We ran DD-RSH-CAM on CsCaSb (space group P4/nmm, No. 129) (cell parameters taken from CsSrSb) and found that its computed E_g is 1.99 eV.
Experimentally, unstrained K (bcc, Im-3m) has a band gap of 0 eV (a metal, no gap). When bcc potassium ((001) plane strained biaxially by -1%) is calculated with DFT (PBEsol), the computed E_g is 0.00 eV.
When Mg6HfO8 (space group Fm-3m, No. 225) is calculated with DD-RSH-CAM+SOC, the computed E_g is 8.20 eV.
When GeSi7C2 (space group R3m) (-1% biaxial strain in the (0001) plane) is calculated with HSE03, the computed E_g is 0.00 eV.
We ran B3LYP on In2AsPSe8 (space group P1, No. 1) and found that its computed E_g is 1.51 eV.
When ZrSnS4 (space group P-3m1, No. 164) (superlattice with a 1 + 1 repeat) is calculated with DFT-LDA, the computed E_g is 0.77 eV.
When ordered Al0.5Ga1.5NAs (space group P3m1, No. 156) is calculated with hybrid DFT (HSE06), the computed E_g is 0.00 eV.
When Rb2CdF4 (space group I4/mmm, No. 139) ((001) plane strained biaxially by +0.8%) is calculated with DFT (r2SCAN), the computed E_g is 4.67 eV.
When ordered Hf0.5Ti0.5Au (space group P4mm, No. 99) (pressure: 5 GPa) is calculated with PBEsol+DMFT, the computed E_g is 0.00 eV.
When In2AlAs2P (space group Cm, No. 8) is calculated with hybrid DFT (HSE06), the computed E_g is 1.48 eV.
When unstrained GaN (P63mc) is measured, the band gap is 3.44 eV (direct). When rock-salt gallium nitride (space group Fm-3m, No. 225) (-1% strain applied along the [001] axis) is calculated with MVS, the computed E_g is 1.93 eV.
We ran r²SCAN+D3(BJ) on Al2NP (space group P3m1, No. 156) (pressure: 5 GPa) and found that its computed E_g is 0.00 eV.
When ordered ZnS0.25Se0.75 (space group Cm, No. 8) ((001) plane strained biaxially by -0.5%) is calculated with hybrid DFT (HSE06), the computed E_g is 2.57 eV.
We ran DFT-LDA on Au2AgZn (space group R-3m) (on the lattice of Au2AgAl) and found that its computed E_g is 0.00 eV.
Experiment gives unstrained CdSe (P63mc) a band gap of 1.74 eV (300 K). When cadmium selenide (space group Fm-3m, No. 225) ((001) plane strained biaxially by -1%) is calculated with hybrid DFT (HSE06) (remark: doubtful), the computed E_g is 0.48 eV.
When ordered In0.6Al0.4P0.4As0.6 (space group R3m, No. 160) ((0001) plane strained biaxially by -1%) is calculated with hybrid DFT (HSE06), the computed E_g is 1.24 eV.